First-principles data

a free-standing (0001) film of 5 cation layers cut from wurtzite (P63mc) AlN, bare, faces named by its polarization as cut by r²SCAN+rVV10 (remark: not checked against measurements; the film left that phase as it relaxed, and what it became depends on the search) => surface excess stress per side of the slab, parallel to the 3.10 Å cell axis (negative if compressive) -16.25 N/m, half the slab's total excess 2D stress perpendicular to the 3.10 Å lattice vector (tensile positive) -16.25 N/m, per-face excess shear stress magnitude along the 3.10 Å cell vector 0.00 N/m